Calculated properties

tetragonal (P42/nmc) ZrO₂ co-doped with 6.25 at.% La and 6.25 at.% Ta (cation basis), 0% biaxial strain relative to the polar phase's (001) plane, lowest-energy orientation for this phase, one Zr₂₈La₂Ta₂O₆₄ SQS cell by HSE06 on r²SCAN+rVV10 geometries (remark: the same calculation in r2SCAN+rVV10 missed its lab check) -> energy relative to the polar Pca21 film 13.8 meV per formula unit
free-standing (101) slab of tetragonal (P42/nmc) Hf₀.₅Zr₀.₅O₂ with 6 cation layers, hkl referred to a 3.6×3.6×5.2 Å cell, Hf/Zr alternating planes, clean surfaces, 1 Ba substituting Hf and 1 O vacancy per 45 Å², dopants in the topmost cation layer by LDA on r²SCAN+rVV10 geometries (remark: the same calculation in r2SCAN+rVV10 missed its lab check; the doped film is only metastable; includes the doped film's leaving its phase with the dopants in the middle) -> segregation energy from the film's middle (negative if favorable) -2.449 eV per Ba